DFT results

We ran PBEsol on Sn2Pb2S2SeTe (Pm) (4 + 4 superlattice) and found that its mean distance from Sn to its 2 nearest neighbours is 2.745 Å and its mean distance from Pb to its 2 nearest neighbours is 2.917 Å.

When Ba₂SnPbAs₂I₂ (Pmm2, no. 25) ((2+2) SL) is calculated with PBE, the mean distance from Sn to its 2 nearest neighbours is 2.773 Å.